First-principles data

[DFT-PBEsol] cubic AlLuNiRe [No. 216]: V/N = 15.4 Å3/atom
[PBEsol+U] cubic zinc metatitanate [No. 221], pressure: 8 GPa: lowest optical phonon frequency at Γ (imaginary shown as negative) = -335.4 cm^-1